{"compound": "Zn₃InGaO₆", "space_group": "R3m", "system": "under uniaxial strain of +1% in the [0001] direction", "method": "LDA", "directionally averaged hole effective mass (harmonic mean) [m0]": 0.822}
{"compound": "Zn₂SeTe", "space_group": "P3m1", "method": "PBE", "directionally averaged hole effective mass (harmonic mean) [m0]": 0.196}
{"compound": "CdHgPBr", "space_group": "Pmm2", "method": "PBEsol", "remark": "doubtful", "directionally averaged hole effective mass (harmonic mean) [m0]": 0.456}
{"compound": "YNbO4", "space_group": "P21/c", "system": "+2.4% uniaxial strain along [001]", "method": "revPBE", "remark": "doubtful: the differences between the cells may be largely numerical noise or rounding", "directionally averaged hole effective mass (harmonic mean) [m0]": 6.748}
{"compound": "HfGeO₄", "space_group": "P4̄m2", "method": "PBE", "remark": "doubtful", "directionally averaged hole effective mass (harmonic mean) [m0]": 1.682}
{"compound": "Pb₂HfTiO₆", "space_group": "Fm3̄m", "system": "(001) plane strained biaxially by +2%, remaining dimensions unchanged", "method": "mBJ", "directionally averaged hole effective mass (harmonic mean) [m0]": 0.567}
{"compound": "LiBiO₃", "space_group": "R3̄c", "method": "PBEsol", "remark": "doubtful", "directionally averaged hole effective mass (harmonic mean) [m0]": 2.643}
{"compound": "HfSnSSe₃", "space_group": "P3m1", "system": "ε_biax = +2% in the (0001) plane", "method": "TPSS", "directionally averaged hole effective mass (harmonic mean) [m0]": 0.605}